First-principles data

At the r2SCAN-D4//ωB97X-D3(BJ) level, dissociative electron attachment to gas-phase Ga(NH2)3 forming NH2⁻ and Ga(NH2)2 (remark: not checked against measurements) shows a reaction threshold energy from thermochemistry at 0 K of 3.03 eV.

At the B2GP-PLYP-D3(BJ)//ωB97X-D3(BJ) level, the gas-phase dissociative ionization e⁻ + Mo(EtCp)2H2 → Mo(EtCp)H2 + EtCp⁺ + 2 e⁻ (remark: not checked against measurements; a ground state's spin is unsure) shows a reaction threshold energy from thermochemistry at 0 K of 13.31 eV.

At the PBE0-D3(BJ)//ωB97X-D3(BJ) level, the gas-phase dissociative electron attachment e⁻ + IMe → C5H7N2⁻ (SMILES [CH2]n1[c-][n+](C)cc1) + H (parent molecule: 1,3-dimethylimidazol-2-ylidene) (remark: not checked against measurements) shows a reaction threshold energy from thermochemistry at 0 K of 3.72 eV.

At the B2GP-PLYP-D3(BJ)//ωB97X-D3(BJ) level, the gas-phase dissociative electron attachment e⁻ + Mo(NtBu)Cl2 → MoCl2⁻ + NtBu (remark: not checked against measurements) shows a reaction threshold energy from thermochemistry at 0 K of 2.93 eV.

At the ωB97M-V//ωB97X-D3(BJ) level, the gas-phase dissociative electron attachment e⁻ + AuCl(CNMe) → AuCl⁻ + CNMe (CNMe: methyl isocyanide) (remark: not checked against measurements) shows a reaction threshold energy from thermochemistry at 0 K of 0.66 eV.

At the PBE0-D3(BJ)//ωB97X-D3(BJ) level, the gas-phase dissociative electron attachment e⁻ + MoCl3(OEt) → MoCl3 + OEt⁻ (remark: not checked against measurements) shows a reaction threshold energy from thermochemistry at 0 K of 1.73 eV.

According to ωB97M-V//ωB97X-D3(BJ), the reaction ZrI4(g) + e⁻ → ZrI3⁺(g) + I(g) + 2e⁻ (remark: not checked against measurements; includes a large, rough spin-orbit shift) has a reaction threshold energy from thermochemistry at 0 K of 10.76 eV.

According to ωB97M-V//ωB97X-D3(BJ), the reaction CFBrI(g) + e⁻ → CBrI⁺(g) + F⁻(g) + e⁻ (remark: not checked against measurements) has a reaction threshold energy from thermochemistry at 0 K of 9.45 eV.

According to r2SCAN-D4//ωB97X-D3(BJ), dissociative ionization of gaseous CrO2Cl(NH2) to CrO2Cl⁺ + NH2 + 2e⁻ by electron impact (remark: not checked against measurements) has a reaction threshold energy from thermochemistry at 0 K of 13.50 eV.

At the PBE0-D3(BJ)//ωB97X-D3(BJ) level, the reaction WFCl5(g) + e⁻ → WFCl4⁺(g) + Cl⁻(g) + e⁻ (remark: not checked against measurements) shows a reaction threshold energy from thermochemistry at 0 K of 7.35 eV.

According to ωB97M-V//ωB97X-D3(BJ), the gas-phase dissociative electron attachment e⁻ + H2NCH2CH2NH2 → NH2CH2CH2NH⁻ + H (parent molecule: ethylenediamine) (remark: not checked against measurements) has a reaction threshold energy from thermochemistry at 0 K of 3.39 eV.

At the B2GP-PLYP-D3(BJ)//ωB97X-D3(BJ) level, the gas-phase ion-pair formation e⁻ + Hf(NMe2)4 → Hf(NMe2)3⁺ + NMe2⁻ + e⁻ (remark: not checked against measurements) shows a reaction threshold energy from thermochemistry at 0 K of 8.90 eV.

According to CCSD(T)//ωB97X-D3(BJ), dissociative electron attachment to gas-phase SiH(NSi2H6) yielding H⁻ and Si(NSi2H6) (remark: not checked against measurements) has a reaction threshold energy from thermochemistry at 0 K of 2.48 eV.

At the B2GP-PLYP-D3(BJ)//ωB97X-D3(BJ) level, the gas-phase dissociative ionization e⁻ + hfac → CF3C(O)CHCO⁺ + CF3 + 2 e⁻ (parent molecule: the neutral radical of the hexafluoroacetylacetonato ligand) (remark: not checked against measurements) shows a reaction threshold energy from thermochemistry at 0 K of 11.01 eV.

According to ωB97M-V//ωB97X-D3(BJ), the Te(NCO)⁺ + NCO⁻ channel in the electron-impact ion-pair dissociation of gas-phase Te(NCO)2 (remark: not checked against measurements) has a reaction threshold energy from thermochemistry at 0 K of 7.71 eV.

At the PBE0-D3(BJ)//ωB97X-D3(BJ) level, the CFICF + F⁺ + 2e⁻ channel in the electron ionization of gas-phase C2F3I (parent molecule: trifluoroiodoethylene) shows a reaction threshold energy from thermochemistry at 0 K of 22.72 eV.

According to B2GP-PLYP-D3(BJ)//ωB97X-D3(BJ), the gas-phase ion-pair formation e⁻ + Si(OEt)4 → Si(OEt)3⁺ + OEt⁻ + e⁻ (remark: not checked against measurements) has a reaction threshold energy from thermochemistry at 0 K of 9.42 eV.

According to r2SCAN-D4//ωB97X-D3(BJ), the gas-phase dissociative electron attachment e⁻ + AsCl2(OEt) → AsCl(OEt)⁻ + Cl (remark: not checked against measurements) has a reaction threshold energy from thermochemistry at 0 K of 2.19 eV.

According to B2GP-PLYP-D3(BJ)//ωB97X-D3(BJ), the gas-phase dissociative electron attachment e⁻ + n-C6H14 → CH3CH2CHCH2CH2CH3 + H⁻ (parent molecule: hexane) (remark: not checked against measurements) has a reaction threshold energy from thermochemistry at 0 K of 3.59 eV.

According to B2GP-PLYP-D3(BJ)//ωB97X-D3(BJ), the gas-phase dissociative electron attachment e⁻ + Ga(tBu)3 → Ga(tBu)2⁻ + tBu (remark: not checked against measurements) has a reaction threshold energy from thermochemistry at 0 K of 1.44 eV.

At the r2SCAN-D4//ωB97X-D3(BJ) level, the reaction SnH2(NH2)2(g) + e⁻ → SnH(NH2)2⁺(g) + H⁻(g) + e⁻ (remark: not checked against measurements) shows a reaction threshold energy from thermochemistry at 0 K of 8.94 eV.

At the PBE0-D3(BJ)//ωB97X-D3(BJ) level, the gas-phase dissociative electron attachment e⁻ + B(OiPr) → B + OiPr⁻ (remark: not checked against measurements) shows a reaction threshold energy from thermochemistry at 0 K of 4.58 eV.

According to B2GP-PLYP-D3(BJ)//ωB97X-D3(BJ), the gas-phase dissociative electron attachment e⁻ + CrO2HEt → Cr(O)HEt⁻ + O (remark: not checked against measurements; the double hybrid and the other functionals disagree) has a reaction threshold energy from thermochemistry at 0 K of 5.22 eV.

At the ωB97M-V//ωB97X-D3(BJ) level, the gas-phase dissociative electron attachment e⁻ + Te(OMe) → Te + OCH3⁻ (remark: not checked against measurements) shows a reaction threshold energy from thermochemistry at 0 K of 0.61 eV.